Simulation summary

At the DFT (r2SCAN) level, intermetallic Ca₄Au₃Ga [Pmm2] shows a hyperbolic window width of 0.00 eV and an interband ε2 averaged over 800–2500 nm of 33.
According to DFT (r2SCAN), intermetallic CaNiAl₅ [P4/mmm] has a hyperbolic window width of 0.00 eV and an interband ε2 averaged over 800–2500 nm of 25.